HSE06 run on Ho2SbO2 (#139), (100) surface plane, t_film = 3.8 Å finished: calculated band gap = 0.0 eV